DFT results

orthorhombic Zn2CaSr [Pmc21, orthorhombic] by DFT-r2SCAN => zinc 3d occupation number per atom 10, zinc 3d band centre (filled states only, Fermi level at zero) -7.35 eV
Pd5In3 [Pbam] by DFT-r2SCAN => palladium 4d occupation number per atom 9.4, palladium 4d band centre (filled states only, Fermi level at zero) -3.10 eV, indium 5s occupation number per atom 1.1, indium 5s band centre (filled states only, Fermi level at zero) -6.42 eV, indium 5p occupation number per atom 2.0, indium 5p band centre (filled states only, Fermi level at zero) -3.87 eV
hexagonal SnAlLa [P-6m2, hexagonal] by DFT-r2SCAN => lanthanum 5d occupation number per atom 2.3, lanthanum 5d band centre (filled states only, Fermi level at zero) -1.97 eV, lanthanum 4f occupation number per atom 0.1, lanthanum 4f band centre (filled states only, Fermi level at zero) -1.69 eV, aluminum 3p occupation number per atom 2.1, aluminum 3p band centre (filled states only, Fermi level at zero) -3.10 eV
tetragonal Pt12PdCr3 [P4/mmm, tetragonal] by DFT-r2SCAN => chromium 3d occupation number per atom 4.9, chromium 3d band centre (filled states only, Fermi level at zero) -2.24 eV, palladium 4d occupation number per atom 9.3, palladium 4d band centre (filled states only, Fermi level at zero) -2.82 eV, platinum 5d occupation number per atom 8.9, platinum 5d band centre (filled states only, Fermi level at zero) -3.59 eV
rhombohedral TaPa3Na4N8 [R-3m, rhombohedral] by DFT-r2SCAN => protactinium 6d occupation number per atom 1.9, band center ε_6d − E_VBM of occupied Pa states -3.06 eV, protactinium 5f occupation number per atom 1.6, band center ε_5f − E_VBM of occupied Pa states -1.69 eV, tantalum 5d occupation number per atom 2.7, band center ε_5d − E_VBM of occupied Ta states -3.11 eV
triclinic C10H15AuClOP [P-1, triclinic] by r²SCAN+rVV10 => gold 5d occupation number per atom 9.6, band center ε_5d − E_VBM of occupied Au states -2.16 eV, hydrogen 1s occupation number per atom 0.6, band center ε_1s − E_VBM of occupied H states -4.73 eV, carbon 2p occupation number per atom 3.0, band center ε_2p − E_VBM of occupied C states -4.22 eV
tetragonal ZrPbO4 [I41md, tetragonal] by DFT-r2SCAN => oxygen 2p occupation number per atom 4.9, band center ε_2p − E_VBM of occupied O states -2.00 eV
monoclinic SnPb5Se6 [C2/m, monoclinic] by r²SCAN+rVV10 => lead 6s occupation number per atom 1.9, band center ε_6s − E_VBM of occupied Pb states -7.86 eV, lead 6p occupation number per atom 1.6, tin 5s occupation number per atom 1.9, band center ε_5s − E_VBM of occupied Sn states -5.94 eV, tin 5p occupation number per atom 1.7
Nb5VSb2 [P-4m2] by DFT-r2SCAN => niobium 4d occupation number per atom 4.4, niobium 4d band centre (filled states only, Fermi level at zero) -1.94 eV, vanadium 3d occupation number per atom 3.9, vanadium 3d band centre (filled states only, Fermi level at zero) -1.22 eV, antimony 5s occupation number per atom 1.3, antimony 5s band centre (filled states only, Fermi level at zero) -10.63 eV
monoclinic C10H8N12O2Zn2 [C2/c, monoclinic] by r²SCAN+rVV10 => nitrogen 2p occupation number per atom 3.6, band center ε_2p − E_VBM of occupied N states -5.19 eV, hydrogen 1s occupation number per atom 0.6, band center ε_1s − E_VBM of occupied H states -6.97 eV
monoclinic AlZn11Ba [C2/m, monoclinic] by DFT-r2SCAN => barium 5p occupation number per atom 6.0, barium 5p band centre (filled states only, Fermi level at zero) -13.17 eV, zinc 3d occupation number per atom 10, zinc 3d band centre (filled states only, Fermi level at zero) -7.70 eV, aluminum 3p occupation number per atom 3.5, aluminum 3p band centre (filled states only, Fermi level at zero) -3.73 eV
La3Pd4Ge2 [C2/m] by DFT-r2SCAN => germanium 4s occupation number per atom 1.4, germanium 4s band centre (filled states only, Fermi level at zero) -8.59 eV, germanium 4p occupation number per atom 2.9, germanium 4p band centre (filled states only, Fermi level at zero) -2.34 eV
cubic MoWTa2 [Fm-3m, cubic] by DFT-r2SCAN => tantalum 5d occupation number per atom 3.9, tantalum 5d band centre (filled states only, Fermi level at zero) -2.06 eV, tungsten 5d occupation number per atom 5.0, tungsten 5d band centre (filled states only, Fermi level at zero) -1.96 eV, molybdenum 4d occupation number per atom 5.3, molybdenum 4d band centre (filled states only, Fermi level at zero) -1.99 eV
Er9Fe10Ge10 [Immm] by DFT-r2SCAN => germanium 4p occupation number per atom 3.2, germanium 4p band centre (filled states only, Fermi level at zero) -2.99 eV
monoclinic PdBF5 [C2/c, monoclinic] by r²SCAN+rVV10 => palladium 4d occupation number per atom 8.4, band center ε_4d − E_VBM of occupied Pd states -1.30 eV, boron 2p occupation number per atom 0.8, band center ε_2p − E_VBM of occupied B states -7.13 eV, fluorine 2p occupation number per atom 5.5, band center ε_2p − E_VBM of occupied F states -4.97 eV
hexagonal PdLaSb [P63/mmc, hexagonal] by r²SCAN+rVV10 => lanthanum 5d occupation number per atom 2.0, lanthanum 5d band centre (filled states only, Fermi level at zero) -3.03 eV, lanthanum 4f occupation number per atom 0.2, lanthanum 4f band centre (filled states only, Fermi level at zero) -2.18 eV, palladium 4d occupation number per atom 9.4, palladium 4d band centre (filled states only, Fermi level at zero) -3.53 eV
hexagonal ZnAu2Mg [P63/mmc, hexagonal] by DFT-r2SCAN => gold 5d occupation number per atom 9.8, gold 5d band centre (filled states only, Fermi level at zero) -4.94 eV, zinc 3d occupation number per atom 10, zinc 3d band centre (filled states only, Fermi level at zero) -7.58 eV
monoclinic PdCoBi2O6 [P21/c, monoclinic] by r²SCAN+U => palladium 4d occupation number per atom 8.0, band center ε_4d − E_VBM of occupied Pd states -4.06 eV, oxygen 2p occupation number per atom 5.0, band center ε_2p − E_VBM of occupied O states -3.36 eV
Ca2Ag3Zn4Al [P-4m2] by DFT-r2SCAN => silver 4d occupation number per atom 9.9, silver 4d band centre (filled states only, Fermi level at zero) -5.28 eV, zinc 3d occupation number per atom 10, zinc 3d band centre (filled states only, Fermi level at zero) -7.53 eV, aluminum 3p occupation number per atom 3.2, aluminum 3p band centre (filled states only, Fermi level at zero) -2.66 eV
FePdSi [P4/nmm] by DFT-r2SCAN => iron 3d occupation number per atom 6.9, iron 3d band centre (filled states only, Fermi level at zero) -2.77 eV, palladium 4d occupation number per atom 9.3, palladium 4d band centre (filled states only, Fermi level at zero) -4.08 eV, silicon 3p occupation number per atom 3.0, silicon 3p band centre (filled states only, Fermi level at zero) -4.60 eV
monoclinic Ce2PbCs2Se6 [C2/m, monoclinic] by r²SCAN+rVV10 => cesium 5p occupation number per atom 6.0, band center ε_5p − E_VBM of occupied Cs states -8.03 eV, lead 6s occupation number per atom 1.9, band center ε_6s − E_VBM of occupied Pb states -6.41 eV, lead 6p occupation number per atom 1.6, cerium 5d occupation number per atom 2.1
orthorhombic PdV3 [Cmmm, orthorhombic] by DFT-r2SCAN => vanadium 3d occupation number per atom 3.9, vanadium 3d band centre (filled states only, Fermi level at zero) -1.60 eV, palladium 4d occupation number per atom 9.2, palladium 4d band centre (filled states only, Fermi level at zero) -3.72 eV
monoclinic BiBa6P2Br3 [C2/m, monoclinic] by r²SCAN+rVV10 => barium 5p occupation number per atom 6.0, band center ε_5p − E_VBM of occupied Ba states -13.53 eV, bismuth 6s occupation number per atom 1.8, band center ε_6s − E_VBM of occupied Bi states -9.20 eV, bismuth 6p occupation number per atom 5.0, band center ε_6p − E_VBM of occupied Bi states -0.71 eV
orthorhombic Ni2Ca3As3 [Cmcm, orthorhombic] by DFT-r2SCAN => nickel 3d occupation number per atom 9.0, nickel 3d band centre (filled states only, Fermi level at zero) -1.82 eV, arsenic 4s occupation number per atom 1.7, arsenic 4s band centre (filled states only, Fermi level at zero) -11.14 eV, arsenic 4p occupation number per atom 4.4, arsenic 4p band centre (filled states only, Fermi level at zero) -3.17 eV
rhombohedral PdIr2Sc4 [R-3m, rhombohedral] by DFT-r2SCAN => scandium 3d occupation number per atom 1.8, scandium 3d band centre (filled states only, Fermi level at zero) -2.31 eV, iridium 5d occupation number per atom 8.2, iridium 5d band centre (filled states only, Fermi level at zero) -2.83 eV, palladium 4d occupation number per atom 9.3, palladium 4d band centre (filled states only, Fermi level at zero) -3.74 eV
orthorhombic GaNi3La [Imma, orthorhombic] by DFT-r2SCAN => lanthanum 5d occupation number per atom 2.2, lanthanum 5d band centre (filled states only, Fermi level at zero) -2.61 eV, lanthanum 4f occupation number per atom 0.2, lanthanum 4f band centre (filled states only, Fermi level at zero) -1.77 eV, nickel 3d occupation number per atom 8.9, nickel 3d band centre (filled states only, Fermi level at zero) -2.00 eV
tetragonal dihafnium silicide (Hf2Si) [I4/mcm, tetragonal] by DFT-r2SCAN => hafnium 5d occupation number per atom 3.1, hafnium 5d band centre (filled states only, Fermi level at zero) -1.71 eV, silicon 3p occupation number per atom 3.0, silicon 3p band centre (filled states only, Fermi level at zero) -3.31 eV
monoclinic IrTa2Te6 [C2/m, monoclinic] by r²SCAN+rVV10 => tellurium 5p occupation number per atom 4.1, tellurium 5p band centre (filled states only, Fermi level at zero) -3.10 eV
orthorhombic SnPd3Sr3 [Cmcm, orthorhombic] by DFT-r2SCAN => palladium 4d occupation number per atom 9.6, palladium 4d band centre (filled states only, Fermi level at zero) -2.81 eV, tin 5s occupation number per atom 1.6, tin 5s band centre (filled states only, Fermi level at zero) -7.36 eV, tin 5p occupation number per atom 3.4, tin 5p band centre (filled states only, Fermi level at zero) -2.32 eV
monoclinic NiAg3Br8 [C2/m, monoclinic] by r²SCAN+U+rVV10 => silver 4d occupation number per atom 9.6, silver 4d band centre (filled states only, Fermi level at zero) -3.61 eV, nickel 3d occupation number per atom 8.3, nickel 3d band centre (filled states only, Fermi level at zero) -4.04 eV, bromine 4p occupation number per atom 5.4, bromine 4p band centre (filled states only, Fermi level at zero) -2.55 eV
monoclinic Ni(CH3O2N2)2·2H2O [C2/c, monoclinic] by r²SCAN+U+rVV10 => nitrogen 2p occupation number per atom 3.8, band center ε_2p − E_VBM of occupied N states -5.40 eV, hydrogen 1s occupation number per atom 0.4, band center ε_1s − E_VBM of occupied H states -7.46 eV
RbEu4F10 [I4/mmm] by DFT-r2SCAN => rubidium 4p occupation number per atom 6.0, rubidium 4p band centre (filled states only, Fermi level at zero) -11.38 eV, europium 5d occupation number per atom 0.7, europium 5d band centre (filled states only, Fermi level at zero) -7.17 eV, europium 4f occupation number per atom 6.7, europium 4f band centre (filled states only, Fermi level at zero) -0.44 eV